Formula, Case, Method, Remark, Result
"methylated amorphous SiO2 (a model of SiOCH), with 2.8 Si-CH3 and 1.4 OH per nm²", "reaction [C4H7O2]* + Ru(EtCp)2 → EtCp* + [C4H7O2]Ru(EtCp) (Ru(EtCp)2 = bis(ethylcyclopentadienyl)ruthenium) at a full inhibitor layer of butanoic acid (bound by nPrCOOH + OH* → C4H7O2* + H2O; 0.7 per nm²), 1.45 nm² cell, gas at 10 Pa", transition-state theory on HSE06-D3(BJ)//r2SCAN+rVV10, "not checked against measurements; a higher saddle may lie on the way; from a constrained structure, not a true saddle; one patch of a glass that a learned potential made; the slab may have a lower form; with estimated vibrations", "log10 of the net rate per site in s⁻¹ at 150 °C, ignoring competing reactions -30.9; log10 of the net rate per site in s⁻¹ at 250 °C, ignoring competing reactions -24.9; log10 of the net rate per site in s⁻¹ at 350 °C, ignoring competing reactions -21.1"
a-Si3N4 slab terminated by NH2 (4.3 nm⁻²) and NH (4.3 nm⁻²), "reaction N-H* + Si(nBu)(OH)3 → N-Si(nBu)(OH)2* + H2O (Si(nBu)(OH)3 = butyltrihydroxysilane), at a gas pressure of 10 Pa, in a 1.16 nm² simulation cell", transition-state theory on optB88-vdW//r2SCAN+rVV10, r2SCAN+rVV10 missed its lab check on sticking probabilities; its edge-sharing tetrahedra may be unusually reactive; one patch of a glass that a learned potential made; the slab has a lower form; with estimated vibrations, "log10 of the net rate per site in s⁻¹ at 150 °C, ignoring competing reactions -6.3; log10 of the net rate per site in s⁻¹ at 250 °C, ignoring competing reactions -4.7; log10 of the net rate per site in s⁻¹ at 350 °C, ignoring competing reactions -4.5; log10 of the net rate per site in s⁻¹ at 450 °C, ignoring competing reactions -4.4"